According to B3LYP-D4/C-PCM with no outer waters, [TiO(C2H6O2)(H2O)3]²⁺(aq) (distorted octahedral, singlet, ligand bound by 2 alcohol OH, protonated at coordinated alcohol O ×2; ligand, in any protonation state: ethylene glycol) has a shortest bond length from Ti to the ligand's alcohol OH of 2.075 Å, a longest bond length from Ti to the ligand's alcohol OH of 2.340 Å, a Ti–oxo bond length of 1.616 Å and a Ti–O(water) bond distance of 2.074 Å.
According to a collision-limit estimate on CCSD(T)//PBE0-D3(BJ), the gas-phase reaction GeMe3(O2CH) → GeMe3 + O2CH (remark: not checked against measurements; a large T1 diagnostic; the program warned about an electronic state) has a maximum possible log10 k∞ at 200 °C, k∞ in s⁻¹ of -30.7, a maximum possible log10 k∞ at 300 °C, k∞ in s⁻¹ of -22.0 and a maximum possible log10 k∞ at 400 °C, k∞ in s⁻¹ of -15.9.
At the r2SCAN+rVV10//rev-vdW-DF2 level, Al(CH3)2Cl* → Al(CH3)Cl* + CH3* on Al/Ru-terminated RuAl(110) (remark: this method puts whole depositions too far uphill; the slab's lower magnetic state isn't used) shows a ΔrE for separately adsorbed species of -0.26 eV.
According to r2SCAN+rVV10, the band of the rock of CH3 bonded to C (mixed with the C-C stretch of CH3 bonded to C; the 3rd highest in wavenumber of 4 such; 2 modes per cell) at the reacting site before the step O-AlMe(OiPr)* + H2O → O-Al(OH)(OiPr)* + CH4 (earlier: AlMe2(OiPr) monomer binds at O-H and loses Me as CH4) on amorphous InGaZnO4 with 6.9 OH per nm² (1.2 nm² cell) (remark: such values missed their lab check in r2SCAN+rVV10; one small patch, and a learned potential made the glass) has a harmonic frequency ω of the band's lowest-frequency mode of 933 cm-1 and a harmonic wavenumber of the highest mode in the band of 946 cm-1.
According to r2SCAN-D4//ωB97X-D3(BJ), the gas-phase ligand exchange MoO2(acac)2 + SiH3N(CH3)2 → MoO2(N(CH3)2)(acac) + SiH3OC(CH3)(CHC(CH3)(O)) (acac: acetylacetonate) (remark: not checked against measurements) has a ΔH of reaction at 298 K of 52.4 kJ/mol.
According to r2SCAN on HSE06 geometries, Zn on Si's site next to interstitial Na in diamond cubic Si (Fd-3m) (charge 0, spin 1/2, about Cs symmetry, nucleus: Si with 3 Si at 2.33 to 2.41 Å, 1 Zn at 2.71 Å and 1 Na at 2.77 Å, with the most spin) (remark: probably depends on the cell's size; the isotropic part lacks core polarization) has an A_iso(²⁹Si) of -101 MHz and a ²⁹Si dipolar hyperfine coupling T (A∥ = a_iso + 2T) of -32.6 MHz.
At the r2SCAN level, the defect pair of interstitial oxygen and off-center fluorine substituting for rhodium in rhodium (Fm-3m, #225) (108-site supercell, F–O distance 2.22 Å, no shared host neighbors, F coordinated by 3 Rh and O by 3 Rh) shows a minimum O-Rh distance of 1.92 Å.
At the r2SCAN level, an O atom (bonded to 2 In and 1 Ga; to 3 In and 1 Ga without the defect; 2.55 Å from the defect) at interstitial H (charge -1; as H on metal; nearest metals In at 1.7 Å, In at 2.7 Å, In at 2.9 Å, In at 3.3 Å and In at 3.4 Å) in In-Ga-O in the amorphous phase (In:Ga at. ratio 2:1) (remark: such values missed their lab check; a learned potential made the glass; usually not the lowest form at this charge; includes a lasting rearrangement of the glass) shows a NQCC C_Q for ¹⁷O of -4.75 MHz and an electric field gradient asymmetry parameter of 0.27.
According to harmonic transition-state theory on optB88-vdW//rev-vdW-DF2, the splitting of surface-bound NH3 into surface-bound NH2 and H on the ruthenium (10-15) surface already carrying 1.8 cyclopentadienyl ligands per square nanometer (surface cell area 1.69 nm²) (remark: the same calculation in rev-vdW-DF2 missed its lab check on clean surfaces' barriers) has a 200 °C forward rate constant, log10(k/s⁻¹) of 4.8, a 300 °C forward rate constant, log10(k/s⁻¹) of 6.2, a 400 °C forward rate constant, log10(k/s⁻¹) of 7.2 and a 300 °C reverse rate constant per site at unit coverages, log10(k/s⁻¹) of 0.0.
At the DD-PBE0 on HSE06 geometries level, the O_i–Al_Y pair in cubic yttrium oxide (Ia-3, #206) (charge +1, spin 1/2, on the Y site with 6 O at a mean 2.28 Å, about C1 symmetry, nucleus: Al with 5 O at 1.82 to 2.09 Å, part of the defect, 3.03 Å from the atom with the most spin) (remark: this charge is never the stable one) shows a ²⁷Al CQ of -6.81 MHz and a N↑ − N↓ in the atom's Voronoi cell of -0.004 electrons.
According to r2SCAN, a Zn atom (bonded to 4 O; 2.34 Å from the defect) at an O vacancy holding two H (charge +2; as one H on metal and a hydroxyl; the missing O was bonded to 1 In and 3 Zn; nearest metals In at 1.9 Å, Zn at 2.2 Å, Zn at 2.2 Å, Zn at 2.3 Å and In at 3.3 Å) in In-Zn-O in the amorphous phase (In:Zn at. ratio 1:3) (remark: such values missed their lab check; a learned potential made the glass) has a ⁶⁷Zn quadrupolar coupling constant C_Q of 28.7 MHz and an electric field gradient asymmetry parameter of 0.04.
According to LDA, HfO2 in the tetragonal P42/nmc phase with 12.5% scandium and 6.25% molybdenum substitution on the cation sublattice (unstressed, disorder represented by a single Hf26Sc4Mo2O64 quasirandom cell) (remark: not checked against measurements; the tetragonal cell is distorted, and is tetragonal only on average) has a shortest axis of the pseudocubic unit cell of 5.002 Å, a median of the three pseudocubic lattice parameters of 5.023 Å and a pseudocubic long-axis length of 5.097 Å.